Calculated properties

r2SCAN+rVV10 gives BiTa₇ (space group P4/nmm) (NM calculation) a volume per atom of 20 Å^3/atom.
PBEsol gives Nb2MnBe2Al (space group Cmcm) a volume per atom of 13 Å^3/atom.
r2SCAN gives Ga₂Mg₂O₅ (space group P2/m) a volume per atom of 10 Å^3/atom.
r2SCAN gives Ti4FeCoPd3Sn4 (space group P42mc) a volume per atom of 18 Å^3/atom.